Formula	Symmetry	System	Functional	Shortest Cd–O bond length, q = +3 [Å]	off-center distance of the Cd dopant, charge state +3 [Å]	Shortest Cd–O bond length, q = +2 [Å]	off-center distance of the Cd dopant, charge state +2 [Å]	Shortest Cd–O bond length, q = +1 [Å]	off-center distance of the Cd dopant, charge state +1 [Å]
B-Nb2O5	C2/c, monoclinic	Cd atom occupying a Nb lattice site (CdNb)	HSE06	2.10	0.16	2.11	0.40	2.15	0.25